At the DFT-r2SCAN level, an O atom (bonded to 3 In and 1 Zn; to 2 In and 1 Zn without the defect; 3.46 Å from the defect) at an O vacancy holding one H (charge -1; as H on metal; the missing O was bonded to 2 In, 1 Ga and 1 Zn; nearest metals Zn at 1.8 Å, Ga at 1.9 Å, In at 2.0 Å, In at 2.6 Å and In at 3.8 Å) in low-density amorphous InGaZnO₄ (5.24 g/cm³) (remark: not checked against measurements; a learned potential made the glass; it may ionize in a larger cell; metals trap two of the electrons, and in HSE06 such forms are almost never as stable as charge +1; without the cell's charged background, about 0.2 eV higher per unit of positive charge; with the core hole its sign may differ) shows an initial-state contribution to the O 1s binding energy shift from the average over O atoms in the defect-free film of -0.40 eV and a change in the atom's initial-state O 1s binding energy on introducing the defect of 0.23 eV. According to HSE06-D3//r²SCAN+rVV10, HBr adsorbed on α-cristobalite SiO2(101) with 2.4 OSiMe3 and 2.4 OH per nm² (coverage 0.61 per nm², intact) (remark: not checked against measurements; one of several forms of this termination) has an adsorption energy, negative when adsorption is favourable of -0.49 eV.